Task: estimate the PBE result for GeSi(1 0 0) in Pmma (H-terminated 7.9 Å slab).
Answer: ionization potential 4.63 eV

Task: estimate the PBEsol result for a (001) slab of ClIn (film thickness ~9 Å).
Answer: lattice constant a 4.234 Å, lattice constant b 11.87 Å, mean distance to the nearest neighbour 2.786 Å and height between the outermost atoms 6.320 Å

Q: What does LDA give for GeN$_{8}$Si$_{5}$ in I$\bar{4}$?
A: The calculated widest gap near the Fermi level is 3.462 eV and the calculated gap between filled and empty levels is 3.462 eV.

Q: What does r2SCAN give for the (010) surface of GaAl4AsSb4 in P1 (8.7 Å film)?
A: The calculated band gap is 1.09 eV.